Calculations on Co3GeSi2 in P6/mmm with r2SCAN meta-GGA yield an energy of formation of -0.25 eV/atom. Calculations on Ga8GeO14 in Pmc2_1 with HSE06 hybrid DFT yield a theoretical least direct gap of 3.39 eV. Calculations on the (30-31) surface of ZrTi2 in P6/mmm with r2SCAN+rVV10 yield a work function of 3.30 eV. Calculations on terbium titanate in Fd-3m with HSE06 hybrid DFT (remark: 4f levels left out) yield a theoretical least direct gap of 4.54 eV.